Calculated properties

Calculations on Cr_Zr in monoclinic zirconia (charge 0, spin 1, about C1 symmetry, nucleus: Zr with 7 O at 2.06 to 2.28 Å, 3.27 Å from the atom with the most spin) with PBEsol on HSE06 geometries (remark: hardly checked against measurements for such a metal; the isotropic part is numerically unsure by about 3 MHz; the isotropic part lacks core polarization) yield a ⁹¹Zr Fermi contact term A_iso of -6.42 MHz.